r2SCAN molecular dynamics gives the recoil ejection of AlF from the surface of rearranged form of amorphous Al2O3 with F, then modified (O replaced by 2 F: 5.4 per nm²) (kick along the outward normal to the group AlF as a whole with ligands that it shared with its neighbours, which has 1 Al-O, 3 Al-F and 1 F-Al bonds to the surface and whose Al lies 2.14 Å below the highest atom, 1.11 nm² cell at 0 K, one trajectory after a recoil of 13.33 eV, the departing fragment being the kicked atoms with any ligands that hung on them, less any that have broken away) (remark: a learned potential made the glass) a Δz_frag at t = 7.3 fs of 0.53 Å, a Δz_frag at t = 14.97 fs of 1.02 Å, a Δz_frag at t = 24.33 fs of 1.54 Å, a Δz_frag at t = 35.51 fs of 2.04 Å, a Δz_frag at t = 50.03 fs of 2.51 Å and a Δz_frag at t = 70.38 fs of 3.03 Å.
ωB97M-V/SMD//B3LYP-D4 gives the aqueous cleavage of the Si-As bond of SiH2(OH)-AsH2 (a cluster model of arsenic-doped silicon) by HF with H3O⁺ (3 further explicit waters, etchant at 1 mol/L, its parts already together, associative path) (remark: this method missed its lab check) an electronic part (gas phase) of the Gibbs activation barrier at 25 °C of -16.6 kJ mol⁻¹, a solvation contribution to the Gibbs free energy of activation (implicit solvent, 25 °C) of 9.9 kJ mol⁻¹, a ZPE correction to the activation free energy at 25 °C of 7.1 kJ mol⁻¹, a thermal enthalpy part of the Gibbs energy barrier at 25 °C of -0.4 kJ mol⁻¹ and an activation entropy term −TΔS‡ at 25 °C of 53.0 kJ mol⁻¹.
ωB97M-V/SMD//B3LYP-D4 with 12 explicit outer waters and a learned potential's vibrations predicts that the aqueous conversion of [Mn(C3H2O4)(OH)(H2O)4]⁻ (octahedral, sextet, ligand bound by 1 carboxyl O) to [Mn(C3H2O4)(OH)(H2O)2]⁻ (trigonal bipyramidal, sextet, ligand bound by 2 carboxyl O) (balanced by liquid water; ligand, in any protonation state: malonate) (remark: not checked against measurements; unsure by about 10 kJ/mol) has a standard-state Gibbs free energy change (25 °C) of 16.0 kJ mol⁻¹.
r2SCAN ΔSCF on r2SCAN+rVV10 geometries predicts that a surface Co atom (bonded to H and 9 Co, and to P of the adsorbate; 0.1 Å above the adsorbate-free surface's top heavy atom) beside intact adsorbed PH3 on bare Co(0001) slab (coverage 1.19 per nm²) (remark: its lab check passed, but had no case like this; at best metastable, as a reacted form is lower; about the mean of a spin-split line) has a Co 2p3/2 BE shift from the substrate signal of 0.01 eV, a Co 2p3/2 initial-state shift vs. the substrate line of -0.24 eV and a core-hole screening contribution to the Co 2p3/2 BE shift relative to the substrate signal of 0.25 eV.
r2SCAN+rVV10 predicts that the band of the rock of CH3 bonded to C (mixed with the C-C stretch of CH3 bonded to C; 2 modes per cell) at the reacting site after the step N-H* + Ru(EtCp)(dmpd) → N-Ru(EtCp)* + Hdmpd (dmpd = 2,4-dimethylpentadienyl) on β-Si3N4(0001) with 6.0 NH2/nm² and 6.0 NH/nm² (1.5 nm² cell) (remark: such values missed their lab check in r2SCAN+rVV10; the product may have lower forms) has an ω_harm (lowest mode of the band) of 1067 cm⁻¹ and a harmonic wave number of the uppermost mode in the band of 1084 cm⁻¹.
r2SCAN with a full core hole gives an O atom (neighbours Zn at 1.89 Å (which has 3 O), Zn at 1.94 Å (3 O), Zn at 1.99 Å (4 O), In at 2.23 Å (6 O); 3.45 Å from the defect) at an O vacancy (charge +2; the missing O was bonded to 4 Zn; nearest metals Zn at 2.1 Å, Zn at 2.5 Å, Zn at 2.6 Å, Zn at 2.7 Å and Zn at 3.7 Å) in amorphous In-Zn oxide (In:Zn = 1:5) (1 eV broadening, energy scale calibrated to ZnO's measured peak) (remark: such values missed their lab check; a learned potential made the glass; includes a lasting rearrangement of the glass) a photon energy at which the O K-edge absorption cross section first reaches 0.25 Mb of 532.01 eV, a spectral centroid Ec of the oxygen K-edge absorption in the range 528 to 548 eV of 538.70 eV, an energy of the 1st of 3 peaks in the oxygen K-edge X-ray absorption spectrum of 534.7 eV, a hν at the 2nd of 3 O K-edge absorption maxima of 537.0 eV and an energy of the 3rd of 3 peaks in the O K-edge XAS spectrum of 540.4 eV.
harmonic transition-state theory on RPBE//rev-vdW-DF2 predicts that the dissociation of adsorbed SiH2Br2 into adsorbed SiH2Br and adsorbed Br on the Si-terminated (021) surface of ZrSi2 (c < a < b setting) (remark: the saddle is mainly another motion than the bond's breaking) has a log10 of the backward rate constant in site⁻¹ s⁻¹ at 300 °C and unit coverages of -2.4 and a log₁₀ of the surface reaction probability per collision from the gas phase at 300 °C of -9.2.
r2SCAN on HSE06 geometries gives Vac(O)–Mg(Hf) in HfO4Zr (Pc, #7) (polar orthorhombic phase, Hf and Zr in alternate (001) planes, charge +1, spin 1/2, on the O site with 2 Hf and 1 Zr at a mean 2.11 Å, about C1 symmetry, nucleus: Mg with 6 O at 2.06 to 2.31 Å, part of the defect, 2.21 Å from the atom with the most spin) (remark: this charge is never the stable one; the isotropic part lacks core polarization) an A_iso(²⁵Mg) of 1.67 MHz and an anisotropic ²⁵Mg hyperfine coupling constant b (A∥ = a + 2b) of -0.24 MHz.
RPBE on r2SCAN geometries predicts that W(Al) in AlRh (Pm-3m, #221) (remark: not checked against measurements) has a defect formation energy of dissolved W, chemical potentials fixed by bulk W and bulk Al of 3.58 eV.
HSE predicts that V_Si–2H near the a-SiO2/a-InGaZnO4 interface (1.8 Å into the amorphous SiO2 from interface 1) (remark: one site in one model) has a M_tot (spin) for charge state 0 of 0.00 μB.
RPBE//r2SCAN+rVV10 predicts that the etch reaction ZrF4(s) + 2 H2O(g) → ZrF2(OH)2(g) + 2 HF(g) of bulk ZrF4 (C2/c) (remark: only r2SCAN+rVV10 has a lab check's verdict) has a net reaction energy per atom removed of 1.54 eV.
LAK on r2SCAN geometries predicts that a Zn atom (bonded to 4 O; 1.69 Å from the defect) at an O vacancy (charge +2; the missing O was bonded to 2 Ga and 1 Zn; nearest metals Zn at 1.7 Å, Ga at 2.2 Å, Ga at 2.6 Å, Ga at 3.1 Å and Zn at 3.1 Å) in amorphous gallium zinc oxide with an atomic Ga:Zn ratio of 2:1 (remark: such values missed their lab check; a learned potential made the glass; includes a lasting rearrangement of the glass) has a C_Q(⁶⁷Zn) of -14.4 MHz.
r²SCAN predicts that Mo migration by the vacancy mechanism in NbAl3 (I4/mmm) (starting from Mo on Al's site and a vacancy of Al, whose lowest pair has Mo moved to Nb's site) has a net atomic charge of Mo from Bader analysis, lowest-energy state of -1.66 e, a Mo magnetic moment in the lowest-energy configuration of 0 μB, a defect-induced volume change upon relaxation, lowest-energy state of -1.7 Å3, a closest Mo-Al contact in the lowest-energy structure of 2.62 Å and a closest Mo-Nb contact in the lowest-energy structure of 2.73 Å.
HSE06 on r2SCAN geometries predicts that an O atom (bonded to 1 In and 2 Ga; 2.93 Å from the defect) at an O vacancy holding two H (charge +2; as one H on metal and a hydroxyl; the missing O was bonded to 1 In and 2 Ga; nearest metals Ga at 1.9 Å, In at 2.2 Å, Ga at 2.5 Å, Ga at 2.8 Å and Ga at 3.6 Å) in amorphous In-Ga oxide (In:Ga = 1:2) (remark: such values missed their lab check; a learned potential made the glass) has a ¹⁷O C_Q of 5.40 MHz.
BEEF-vdW on rev-vdW-DF2 geometries gives an ordered monolayer of the thiol C2H6S (R-SH → RS* + H*, R = ethyl, H* on a surface anion) on unpassivated (10-10) face of wurtzite ZnO (3.98 molecules per nm², 2 per cell) (remark: not checked against measurements) a grafting energy per molecule from the vapour onto the ungrafted surface (favourable when negative) of -1.72 eV.
LDA predicts that layered hexagonal (held flat) ZnO with Na on 4.17% of the cation sites and B on 4.17% of the cation sites (stress-free, one quasi-random Zn44Na2B2O48 cell) (remark: not checked against measurements) has a cell length a of 3.336 Å and a cell length c of 4.496 Å.
LDA gives polar Pca2₁ ZrO2 with cation-site Al and anion-site H fractions of 6.25% and 3.12% respectively (stress-free, one quasi-random Zr30Al2O62H2 cell, single domain, axis 1 the long one and 3 along the polarization as counted from fluorite) (remark: not checked against measurements) an e33 of -2.20 C/m², an e31 of -1.44 C/m², an e32 of -1.94 C/m², an e15 of -0.21 C/m² and an e24 of 0.82 C/m².
ωB97M-V//ωB97X-D3(BJ) gives the complex formed between IrH(PF3)4 and CH3 prior to the gas-phase abstraction yielding Ir(PF3)4 and CH4 (doublet) (remark: not checked against measurements; strong spin-orbit coupling is left out) a ΔH(298 K) relative to separated reactants of -3.9 kJ mol⁻¹.
r2SCAN+rVV10//rev-vdW-DF2 predicts that the decomposition of adsorbed SiH3CH3 to adsorbed SiH2CH3 and adsorbed H on silicon-terminated NiSi2(111) with 15.6 preadsorbed silicon atoms per square nanometer (1.15 nm² cell) (remark: the same calculation in rev-vdW-DF2 missed its lab check on clean surfaces' barriers) has a transition-state energy relative to the adsorbed reactant of 0.86 eV, a transition-state energy relative to the gas-phase reactant of 0.62 eV and a change in transition-state energy from the clean surface, with both energies relative to the gas of 0.22 eV.
B2GP-PLYP-D3(BJ)//ωB97X-D3(BJ) gives the gas-phase dissociative ionization e⁻ + Se(tBu)2 → Se(tBu) + tBu⁺ + 2 e⁻ (remark: not checked against measurements) a 0 K thermochemical threshold energy of 9.06 eV.
GGA-PBEsol gives wurtzite Al0.67Sc0.33N with Mg on 2.08% of the cation sites and Si on 2.08% of the cation sites (stress-free, one quasi-random Al30Sc16SiMgN48 cell) (remark: the same calculation in r2SCAN+rVV10 missed its lab check) a k_t² of 23.8 %.
r²SCAN gives an O atom (bonded to 3 Ga; 3.86 Å from the defect) at interstitial H (charge -1; as H on metal; nearest metals Zn at 1.6 Å, Ga at 1.9 Å, Ga at 2.7 Å, Zn at 2.7 Å and Zn at 3.6 Å) in a-In–Ga–Zn–O with cation ratio In:Ga:Zn = 1:3:2 (remark: not checked against measurements; a learned potential made the glass; usually not the lowest form at this charge; without the cell's charged background, about 0.2 eV higher per unit of positive charge; with the core hole its sign may differ) an initial-state oxygen 1s core-electron binding energy minus its mean value in the film without defects of 0.20 eV and an initial-state O 1s core-level shift (CLS) from the same atom's binding energy in the pristine structure of -0.53 eV.
LDA + Kubo-Greenwood on PBEsol geometries gives randomly placed Hf atoms on Al sites in RuAl (Pm-3m) (2.8 per 100 lattice sites, or 6% of the Al sites, atoms at rest, averaged over directions) a residual resistivity ρ0 of 11.1 micro-ohm cm and a specific residual resistivity of the defects ρ0/c of 3.9 μΩ cm per % of sites.
ωB97M-V/C-PCM//B3LYP-D4 gives Si nitride Si-N scission by H3PO4 (SiF3-NHSiH3 cluster, aqueous phase) (6 further explicit waters, etchant at 1 mol/L, associative path) (remark: this method missed its lab check; ωB97M-V's Si-N barriers are far below those from measured etch rates) a largest free energy barrier at 25 °C measured from the reactants or any preceding minimum of 52.5 kJ mol⁻¹ and a base-10 logarithm of the per-bond Eyring rate in s⁻¹ at 25 °C and an etchant concentration of 1 mol L⁻¹ of 3.6.